When MnWCl7 (P1) is calculated with r2SCAN+rVV10, the density is 3.64 g/cm³, the energy above competing phases is 28 meV/atom and the cohesive energy is 3.61 eV/atom.

When HgSO4 (Pmn21) is calculated with GGA-PBE, the density is 5.87 g/cm³, the energy above competing phases is -30 meV/atom and the cohesive energy is 3.61 eV/atom. When HgSO4 (Pmn21) is measured, the density is 6.47 g/cm³ (rhombic, 293 K).

We ran r2SCAN+rVV10 on NaLiGeS3 (P31) and found that its density is 2.46 g/cm³ and its cohesive energy is 3.65 eV/atom.

We ran r2SCAN+rVV10 on HgBe4S5 (I-4) and found that its density is 4.10 g/cm³, its energy above competing phases is 46 meV/atom and its cohesive energy is 4.16 eV/atom.

When Hg3CdO4 (C2/m) is calculated with r2SCAN+rVV10, the density is 10.31 g/cm³, the energy above competing phases is 27 meV/atom and the cohesive energy is 2.51 eV/atom.

When Si2O3F2 (Fdd2) is calculated with r²SCAN, the density is 2.25 g/cm³, the energy above competing phases is 11 meV/atom and the cohesive energy is 5.92 eV/atom.

We ran r2SCAN+U on LiFe5O8 (P4332) and found that its density is 4.74 g/cm³ and its energy above competing phases is -16 meV/atom. In the lab, it shows a density of 4.75 g/cm³ (ordered structure, x-ray).

When Ni12B6Sb (R-3m) is calculated with GGA-PBE, the density is 7.65 g/cm³, the energy above competing phases is 92 meV/atom, the cohesive energy is 5.31 eV/atom and the states at Fermi level is 0.67 per eV per atom.

When CrHfF6 (P-1) is calculated with r2SCAN+U, the density is 4.56 g/cm³ and the energy above competing phases is 32 meV/atom.

When Li11Fe2N7 (C2) is calculated with r²SCAN, the density is 2.60 g/cm³, the energy above competing phases is 69 meV/atom and the cohesive energy is 3.46 eV/atom.

When CoTiNb2S6 (P6322) is calculated with r²SCAN, the density is 4.64 g/cm³, the energy above competing phases is 49 meV/atom, the cohesive energy is 5.22 eV/atom and the states at Fermi level is 0.41 per eV per atom.

We ran r²SCAN on CsAuF4 (I4/mcm) and found that its density is 5.20 g/cm³, its energy above competing phases is 13 meV/atom and its cohesive energy is 3.22 eV/atom.